DFT-HSE06 run on IrCo4 (I4/mmm), (101) surface, 7.6 Å film finished: DOS near EF (about ±0.2 eV) = 0.305 states/eV per atom, spin polarization near EF = -8.09 %, largest on-site spin moment = 2.304 μ_B
DFT-PBEsol run on monoclinic ReOF2 (C2/m), ultrathin sheet, 1-layer finished: DOS near EF (about ±0.2 eV) = 0.194 states/eV per atom
DFT-r2SCAN run on cubic RuTa3 (Fm-3m) finished: DOS near EF (about ±0.2 eV) = 0.593 states/eV per atom, avg. Fermi velocity vF = 5.192 10⁵ m/s
DFT-HSE06 run on (010)-oriented orthorhombic Ga5NiPdSr surface (Imm2), slab thickness = 10.7 Å finished: DOS near EF (about ±0.2 eV) = 0.371 states/eV per atom
DFT-HSE06 run on (110)-oriented tetragonal Au3Nb2 surface (I4/mmm), slab thickness = 8.1 Å finished: DOS near EF (about ±0.2 eV) = 0.665 states/eV per atom
DFT (LDA) run on (100)-oriented tetragonal Zn2Rh2Mg surface (P4/mbm), slab thickness = 3.4 Å finished: DOS near EF (about ±0.2 eV) = 0.598 states/eV per atom
BEEF-vdW run on orthorhombic Ni3Ge2 (Pmma) finished: DOS near EF (about ±0.2 eV) = 0.519 states/eV per atom
SCAN+rVV10 run on (110)-oriented tetragonal Rh3Ru surface (P4/mmm), slab thickness = 7.5 Å finished: DOS near EF (about ±0.2 eV) = 1.558 states/eV per atom
DFT-r2SCAN run on (10-10)-oriented hexagonal Ag6LaSr2 surface (P6/mmm), slab thickness = 14.2 Å finished: DOS near EF (about ±0.2 eV) = 0.524 states/eV per atom
mTASK run on ZnZrSc2, film, in (110) orientation,, slab thickness of about 9 Å, indexed in the ordered cell, Sc atoms nearest the surface replaced with Al (remark: doubtful) finished: DOS near EF (about ±0.2 eV) = 0.497 states/eV per atom
DFT-r2SCAN run on (001)-oriented orthorhombic SnAuSb surface (Pbca), slab thickness = 13.1 Å finished: DOS near EF (about ±0.2 eV) = 0.271 states/eV per atom
DFT-r2SCAN run on Hf8Sn (I4/mmm), (100) surface, 9.5 Å film finished: DOS near EF (about ±0.2 eV) = 1.054 states/eV per atom
DFT-PBEsol run on (11-20)-oriented rhombohedral InTi3S6 surface (R-3), slab thickness = 5.8 Å finished: DOS near EF (about ±0.2 eV) = 0.567 states/eV per atom
HISS run on (001)-oriented monoclinic Sn3InAg surface (C2/m), slab thickness = 5.8 Å (remark: doubtful) finished: DOS near EF (about ±0.2 eV) = 0.284 states/eV per atom
DFT-HSE06 run on (010)-oriented monoclinic FeSc4Te surface (C2/c), slab thickness = 12.1 Å finished: DOS near EF (about ±0.2 eV) = 0.715 states/eV per atom
DFT-PBEsol run on (010)-oriented orthorhombic Zn6Ni5Co surface (Cmmm), slab thickness = 11.6 Å finished: DOS near EF (about ±0.2 eV) = 0.535 states/eV per atom
DFT-HSE06 run on (11-20)-oriented trigonal Zn2AuY3 surface (P-3m1), slab thickness = 5.0 Å finished: DOS near EF (about ±0.2 eV) = 0.878 states/eV per atom
DFT-PBEsol run on V2WSi2, (100) film, about 10 Å thick (on the ordered crystal's own axes), with Mo for the outermost V finished: DOS near EF (about ±0.2 eV) = 0.682 states/eV per atom
HSEsol+SOC run on (100)-oriented orthorhombic IrLa3 surface (Pnma), slab thickness = 3.7 Å finished: DOS near EF (about ±0.2 eV) = 1.137 states/eV per atom
r²SCAN+rVV10 run on (111)-oriented cubic titanium trialuminide surface, slab thickness = 4.6 Å (remark: doubtful: the average over energy may be far from the value at the Fermi level itself, and can even change the other way) finished: DOS near EF (about ±0.2 eV) = 0.629 states/eV per atom
DFT-r2SCAN run on tetragonal CuPtMg4 (I422) finished: DOS near EF (about ±0.2 eV) = 0.411 states/eV per atom
DFT-r2SCAN run on (101)-oriented tetragonal InAg2 surface (I41/amd), slab thickness = 8.2 Å (remark: doubtful) finished: DOS near EF (about ±0.2 eV) = 0.367 states/eV per atom
r²SCAN+SOC run on SrPdSi3 (I4mm), (100) surface, 6.4 Å film (remark: doubtful) finished: DOS near EF (about ±0.2 eV) = 0.398 states/eV per atom
DFT-r2SCAN run on (001)-oriented monoclinic Cr2CoSe4 surface (C2/m), slab thickness = 5.4 Å finished: DOS near EF (about ±0.2 eV) = 0.459 states/eV per atom